{"compound": "γ-TiCu", "space_group": "P4/nmm, no. 129", "method": "r2SCAN", "ωp (E ∥ a) [eV]": 4.6, "c-axis plasma frequency [eV]": 3.7}
{"compound": "tetragonal Cu2InAlTe4", "space_group": "I-42m, no. 121", "system": "at a temperature of 600 K", "method": "r2SCAN+rVV10", "wavenumber below which vibrational modes carry 50% of the heat current [cm^-1]": 29, "wavenumber below which vibrational modes carry 90% of the heat current [cm^-1]": 69}